{"formula": "ligand-exchange pathway from Rh(C2H5)2Cl + Zn(C2H5)2 to Rh(C2H5)3 + Zn(C2H5)Cl in the gas phase", "xc": "ωB97X-D3(BJ)", "ΔS‡(298 K, 1 bar) relative to separated reactants on the singlet surface [J/(mol K)]": -221.4, "change in zero-point energy on going from the free reactants to the singlet transition state [kJ mol⁻¹]": 9.1}
{"formula": "a-Ga-Zn-O (cation ratio Ga:Zn = 5:1)", "case": "O atom (of a hydroxyl; neighbours Ga at 1.87 Å (which has 4 O), Ga at 1.91 Å (4 O); H at 0.988 Å; 0.99 Å from the defect) at two interstitial H from a split H2 (charge 0; as one H on metal and a hydroxyl; the metals nearest to either H are Ga at 1.6 Å, Ga at 2.4 Å, Ga at 2.5 Å, Zn at 2.8 Å and Ga at 3.0 Å)", "xc": "HSE06 on r²SCAN geometries", "remark": "such values missed their lab check; a learned potential made the glass", "C_Q(¹⁷O) [MHz]": 7.78, "asymmetry parameter η of the electric field gradient tensor": 0.44}
{"formula": "a rearranged form of bare C54-TiSi2(001), after adsorbing 0.6 N per nm²", "case": "1.57 nm² cell", "xc": "r²SCAN+rVV10", "remark": "a rebuilt layer, which a real surface needn't reach; from a provisional projection", "mean N–Ti bond ICOHP for added N coordinated by 1 Si and 3 Ti atoms [eV]": -3.67, "avg. N–Ti ICOBI, added N coordinated by 1 Si and 3 Ti atoms": 0.60, "mean N-Si ICOHP for added N bonded to 1 Si and 3 Ti [eV]": -7.72, "mean N–Si BO from ICOBI for added N bound to 1 Si and 3 Ti": 0.82}
{"formula": "CH3CH2C* → CH3CHC* + H* step on Al-terminated D0₂₃-ZrAl3(110)", "xc": "harmonic transition-state theory on RPBE//rev-vdW-DF2", "log₁₀ of the forward rate constant kf (s⁻¹) at 200 °C": 5.8, "log₁₀ of the forward rate constant kf (s⁻¹) at 300 °C": 6.9, "log₁₀ of the forward rate constant kf (s⁻¹) at 400 °C": 7.7, "log10 of the site-normalized backward rate constant in s⁻¹ at unit coverages, 300 °C": 8.3}
{"formula": "gas-phase protolysis TaH3Cp2 + HCOOH → TaH3(HCOO)Cp + CpH", "xc": "PW6B95-D3(BJ)//ωB97X-D3(BJ)", "remark": "the same calculation in ωB97M-V missed its lab check on transition metals' reaction enthalpies", "reaction enthalpy ΔHr (298 K) [kJ mol⁻¹]": 90.3}
{"formula": "pristine monoclinic HfO2(-111)", "case": "F atom (in F3S; bonded to S, and to Hf of the surface; F-S 1.86 Å, F-surface Hf 2.26 Å) of reacted SF4 (split into F3S (on Hf and O) and F (on Hf)), adsorbed at an areal density of 0.76/nm²", "xc": "r²SCAN+rVV10", "remark": "other products may be lower", "height above the topmost non-hydrogen atom of the adsorbate-free surface [Å]": 1.1}
{"formula": "centrosymmetric orthorhombic (Pbcn) HfO2 with Er dopants on 6.25% of the metal sites and dopant-compensating vacancies on 1.56% of the O sites", "case": "Hf30Er2O63 SQS supercell, one configuration, matched to the polar phase's (001) plane at -2% biaxial strain, own lowest-energy orientation", "xc": "DFT (r2SCAN)", "remark": "not checked against measurements", "smallest pseudocubic lattice constant [Å]": 4.943, "pseudocubic lattice parameter bpc, with apc ≤ bpc ≤ cpc [Å]": 5.155, "longest pseudocubic axis [Å]": 5.737}
{"formula": "cubic tantalum", "sg": "Im-3m, #229", "case": "random substitution of tantalum by magnesium, 3.0 defects per 100 lattice sites", "xc": "DFT (PBEsol)", "d_min(Mg–Mg) [Å]": 2.83, "d_min(Mg–Ta) [Å]": 2.87, "d_min(Ta–Ta) [Å]": 2.75}
{"formula": "first transition state in the aqueous cleavage of the Si-Si bond of SiH-Si at a corner of a ten-atom cage cut from silicon and capped with H, as on a (111) face (a cluster model of silicon) by HF2⁻ with NH4⁺", "case": "3 further explicit waters, etchant at 1 mol/L, its parts already together, associative path; at this point: Si-F forms and 2 H transfers", "xc": "B3LYP-D4/C-PCM", "silicon–silicon separation along the bond to the leaving group [Å]": 2.447, "absolute value of the imaginary frequency [1/cm]": 98, "Si-F distance (forming bond) [Å]": 2.057, "angle between the incoming and leaving groups at the reaction center [degrees]": 175}
{"formula": "4H-SiC", "sg": "P63mc", "case": "Sc on Si's site next to a vacancy of C, 4H polytype, charge -2, spin 1/2, on the hexagonal site of C and the quasi-cubic site of Si, about Cs symmetry, nucleus: C with 4 Si at 1.88 to 1.95 Å, 3.4 Å from the atom with the most spin, mean of 2 alike", "xc": "r²SCAN on HSE06 geometries", "remark": "in a test radical the isotropic part was over 25% off the all-electron value", "¹³C isotropic hyperfine parameter a_iso [MHz]": 64.3, "dipolar part of the ¹³C hyperfine interaction, (A∥ − A_iso)/2 [MHz]": 6.00}
{"formula": "fluorinated α-Al2O3(0001) with 10.2×10¹⁴ F/cm²", "case": "ligand transfer F* + SiCl4 → Cl* + SiFCl3, which hands Cl to a top Al atom (originally bonded to 2 O and 2 F; already with 1 Cl in place of as many F), periodic surface cell, 1.37 nm² in area", "xc": "r²SCAN+rVV10", "remark": "not checked against measurements; other bonds change too; the product has a lower form; the starting surface has a lower form", "reaction energy from the separated reactants to the separated products [eV]": 2.06, "E_des(product) [eV]": 1.71}
{"formula": "the gas-phase dissociative ionization e⁻ + BMe2(dmp) → BMe2⁺ + dmp + 2 e⁻", "case": "dmp: 3-dimethylaminopropyl", "xc": "CCSD(T)//ωB97X-D3(BJ)", "remark": "not checked against measurements", "thermochemical threshold at 0 K [eV]": 11.09}
{"formula": "zinc-blende Si0.5Ge0.5", "case": "nickel-on-silicon substitution, an ordered alloy, charge -1, spin 1/2, about Cs symmetry, nucleus: Ge with 1 Ni at 2.29 Å and 3 Si at 2.35 to 2.43 Å, 2.29 Å from the atom with the most spin", "xc": "DD-PBE0 on HSE06 geometries", "remark": "not the lowest state that a search found; not HSE06's ground state", "net unpaired spin inside the atomic Voronoi polyhedron [electrons]": -0.010}
{"formula": "a-Ga-Zn-O (cation ratio Ga:Zn = 2:1)", "case": "H atom (neighbours Ga at 1.55 Å (which has 3 O); nearest O at 2.54 and 2.67 Å) at interstitial H (charge -1; as H on metal; nearest metals Ga at 1.5 Å, Zn at 2.4 Å, Ga at 2.5 Å, Ga at 2.9 Å and Ga at 3.3 Å)", "xc": "HSE06 on r²SCAN geometries", "remark": "such values missed their lab check, which had only other elements; a learned potential made the glass; usually not the lowest form at this charge", "C_Q (e²qQ/h) of ²H [MHz]": 0.079, "asymmetry parameter η of the electric field gradient tensor": 0.03}
{"formula": "the reaction Rh(cod)(Cp)* → Rh(cod)* + (Cp)* on Rh(100)", "case": "cod: 1,5-cyclooctadiene", "xc": "RPBE//rev-vdW-DF2", "remark": "this method puts whole depositions too far uphill", "reaction energy at infinite separation of the adsorbed species [eV]": -1.86}
{"formula": "Ta2C", "sg": "P-3m1", "case": "Au on Ta's site", "xc": "DFT (r2SCAN)", "remark": "not checked against measurements", "solution energy of Au relative to bulk Au and bulk Ta [eV]": 3.61}
{"formula": "wurtzite aluminum nitride", "sg": "P63mc, #186", "case": "hydrogen–calcium defect pair (H_{i}–Ca_{Al}), charge -1, spin 1/2, about Cs symmetry, nucleus: Al with 4 N at 1.85 to 1.94 Å and 1 H at 2.00 Å, 2.0 Å from the atom with the most spin, mean of 2 alike", "xc": "hybrid DFT (HSE06)", "remark": "this charge is never the stable one", "²⁷Al quadrupolar coupling constant [MHz]": 2.35, "ηQ": 0.75, "net unpaired spin inside the atomic Voronoi polyhedron [electrons]": 0.002, "site-projected net spin of s character (PAW sphere) [electrons]": -0.001, "site-projected net spin of p character (PAW sphere) [electrons]": -0.003, "d-projected spin magnetization within the atom's PAW sphere [electrons]": 0.005}
{"formula": "zinc-blende indium phosphide", "sg": "F-43m, #216", "case": "bismuth-on-indium substitution, lowest formation energy configuration for each q", "xc": "DFT (r2SCAN)", "relaxation volume for q = +1, EF at the VBM [Å³]": 13.6, "Ω_rel for q = +1 with EF at the conduction-band minimum [Å³]": 27.2, "strain derivative of the defect formation energy, dE_f/dε, for biaxial tension in the (001) plane, q = +1, EF at the VBM [meV/%]": -52, "first derivative of the defect formation energy with respect to tensile strain, [110] uniaxial stress, q = +1, Fermi level pinned at the top of the valence band [meV/%]": -26}
{"formula": "the reaction Ru(acac)2(CO)* → Ru(acac)(CO)* + acac* on Al/Ru-terminated RuAl(110)", "case": "acac: acetylacetonate", "xc": "harmonic transition-state theory on optB88-vdW//rev-vdW-DF2", "remark": "the same calculation in rev-vdW-DF2 missed its lab check on barriers", "log₁₀ of the forward rate constant kf (s⁻¹) at 200 °C": 10.4, "log₁₀ of the forward rate constant kf (s⁻¹) at 300 °C": 10.8, "log₁₀ of the forward rate constant kf (s⁻¹) at 400 °C": 11.2, "log10 of the site-normalized backward rate constant in s⁻¹ at unit coverages, 300 °C": 7.7}
{"formula": "V_Si near the polar-face nitrided SiO2–4H-SiC interface", "case": "0.6 Å into the 4H-SiC from interface 1, the Si face, (0001), of 4H-SiC against nitrided SiO2, at a site bonded to 3 C + 1 N", "xc": "HISS", "remark": "one site in one model; the defect moves or rebonds away from this site; the same calculation in HSE06 missed its lab check", "Hubbard U of the defect level, U_eff, with q = +1 as the middle charge state [eV]": 0.99}
{"formula": "tetragonal ruthenium dioxide", "sg": "P42/mnm, #136", "case": "interstitial chlorine (Cl_{i}) diffusion, Cl substitutional on an O site by kick-out in the ground state, highest saddle of [001] migration, Cl coordinated by 5 O + 3 Ru, host O atoms off their lattice sites", "xc": "DFT (r2SCAN)", "remark": "run without spin, though r2SCAN would give the crystal moments", "lower local-mode energy ħω_⊥ of chlorine transverse to the path (frozen host) [meV]": 37, "energy ħω of the higher of the two Cl modes transverse to the diffusion path (frozen lattice) [meV]": 44}
{"formula": "zinc-blende gallium arsenide", "case": "silicon–magnesium defect pair (Si_{Ga}–Mg_{Ga}), charge 0, Cs symmetry, local vibrational mode: the highest of 6", "xc": "DFT (r2SCAN)", "Δω_harm (²⁸Si→³⁰Si at defect Si) [1/cm]": -10.8}
{"formula": "non-crystalline Si2N2O with functional groups at areal densities of 1.7 nm⁻² (NH2), 3.4 nm⁻² (OH) and 3.4 nm⁻² (NH)", "case": "etch step (*N)(*O)2Si(NH2) + HF(g) + NH3(g) → (*N)(*O)SiF(NH2) + *OH + NH3(g) (HF breaking the Si-O back bond, with NH3 as the proton's relay), central Si with r(Si–O) = 1.63, 1.64 Å and r(Si–N) = 1.71, 1.72 Å before reaction, scissile bond 1.63 Å, A_cell = 1.18 nm²", "xc": "rev-vdW-DF2//r²SCAN+rVV10", "remark": "not checked against measurements; its edge-sharing tetrahedra may be unusually reactive; one patch of a glass that a learned potential made; one site of one small amorphous model; the surface is metastable, as it has a lower form", "reaction energy from separated reactants to separated products [eV]": -0.27, "reaction energy before product desorption (relative to isolated reactants) [eV]": -1.12}
{"formula": "amorphous In-Ga-Zn oxide (In:Ga:Zn = 2:1:1)", "case": "O atom (neighbours Ga at 1.92 Å (which has 4 O), Zn at 2.13 Å (4 O), Zn at 2.13 Å (4 O), In at 2.28 Å (4 O); 4.52 Å from the defect) at an O vacancy (charge +1; the missing O was bonded to 2 In, 1 Ga and 1 Zn; nearest metals Ga at 2.2 Å, Zn at 2.2 Å, In at 2.4 Å, In at 2.7 Å and In at 3.2 Å)", "xc": "LAK on r²SCAN geometries", "remark": "a learned potential made the glass; this form is never the stable one in HSE06", "spin-up minus spin-down s-electron count in the atomic PAW sphere [electrons]": 0.007, "spin-up minus spin-down p occupancy of the atom's PAW sphere [electrons]": 0.047}